Computed values

NH2NH on Ru(0001) with 1.9 preadsorbed MeCp ligands per nm² (1.59 nm² cell) was studied in r2SCAN+rVV10//rev-vdW-DF2 (remark: the same calculation in rev-vdW-DF2 missed its lab check on clean surfaces; the clean surface's cell may differ in width), where its ΔΔE_ads vs. clean surface (positive = weaker binding) equals 0.40 eV.